Cs3KAuCl3 (space group P4/mmm)
functional: MACE-MPA-0 (machine-learned potential)
bulk modulus: 13 GPa

AlGa2P2As (space group Cm), uniaxial strain ε = -0.8% along [100]
functional: DFT-PBEsol
energy relative to the unstrained cell: 0.524 meV/atom
uniaxial stress, positive in tension: -0.997 GPa